Simulation summary

Zr(0001)–monolayer PtTe2 interface by r2SCAN+rVV10 with HSE06 band edges (remark: the sheet didn't stay whole; this method failed a lab check: a barrier's change between two contacts, against spectra) -> Schottky barrier to the conduction band 1.08 eV, Schottky barrier to the valence band -0.428 eV
film of ZnSe(100) on LiH(100) by r2SCAN+rVV10 -> interfacial work of separation 0.611 J m-2, shortest interatomic distance across the interface 1.73 Å, interface dipole (ID) 1.42 eV